Calculated properties

PBE predicts that PbO (P4/nmm) has a static εr of 14.5. Experiment gives it a static permittivity of 25.9 (tetragonal).